First-principles data

BaAl2Te4 (I422) by r²SCAN+rVV10 → calculated VBM–CBM gap 1.92 eV
GaTaO4 (I41md) by HSEsol → ΔHf -2.58 eV per atom
CuHgBeAlTe4 (P2221) by r²SCAN+rVV10 → density ρ 6.13 g/cm^3, formation energy ΔEcp relative to the most competing phases 26 meV per atom, cohesive energy Ec 3.14 eV per atom
I-Cu2WS4 (I-42m), neutral Cu vacancy, Cu-rich by r²SCAN → formation enthalpy 1.57 eV